Computed values

- TiSiC2 (P6_3mc, No. 186), at 5 GPa: r2SCAN calculated minimum vertical band gap 1.194 eV
- Hf4ZrCu (P4/mmm, No. 123): PBEsol density of states within about 0.2 eV of the Fermi energy 1.060 states/eV per atom, Hill shear modulus 48.28 GPa, Hill-averaged Young's modulus 126.8 GPa, elastic modulus C11 190.1 GPa, elastic modulus C12 63.41 GPa, elastic modulus C13 91.77 GPa
- ordered Cd0.25Zn0.75S0.75Te0.25 (P3m1, No. 156), +1.5% strain applied along the [1-100] axis: HSE06 mean lateral strain ε_lat -0.436 %
- CsInO2 (R-3m, No. 166): PBEsol+D3 lowest optical-branch frequency at the BZ center (negative for an imaginary mode) 62.23 1/cm
- CaAg4P2 (Cmmm, No. 65), (001) in-plane biaxial strain of -1.6%: r2SCAN density of states within about 0.2 eV of the Fermi energy 0.229 states/eV per atom, elastic strain energy 3.909 meV/atom, average of the two in-plane principal stresses (tension taken as positive) -2.262 GPa
- LaAuSn (P6_3mc, No. 186), +2% (0001) biaxial strain, out-of-plane dimension fixed: LDA calculated band gap Eg 0.00 eV
- ordered TiIn0.5Al0.5 (I-4m2, No. 119): MACE-MPA-0 (machine-learned potential) elastic modulus C44 60.29 GPa, Poisson's ratio (Voigt–Reuss–Hill average) 0.279
- CaWS4 (I4_1/a, No. 88): r²SCAN+SOC E_f -1.08 eV atom⁻¹